Within DFT (PBEsol), SnAuAg<sub>2</sub> (P4/mmm, tetragonal) is found to have a density of states within about 0.4 eV of the Fermi level of 0.308 states/eV per atom. Within DFT (PBEsol), a neutral Pb<sub>i</sub> center in CdPb<sub>2</sub>SSe<sub>2</sub> (I4mm, tetragonal) (30-atom simulation cell) is found to have a density of states within about 0.4 eV of the Fermi level of 0.198 states/eV per atom. Within hybrid DFT (HSE06), a vanadium-for-Ti substitution in NbTi<sub>2</sub>Mg (P4/mmm, tetragonal) (1 in every 16 substituted) is found to have a density of states within about 0.4 eV of the Fermi level of 0.914 states/eV per atom. Within HSE12s, half-Heusler BiAuCa is found to have a density of states within about 0.4 eV of the Fermi level of 0.086 states/eV per atom.